Computed values

HSE06 hybrid DFT run on Al4Sb3As (P-43m), La on Al's site, an ordered alloy finished: distance from the La atom to its nearest neighbour, As (charge 0) = 2.83 Å, displacement of the La atom from the lattice site (charge 0) = 1.11 Å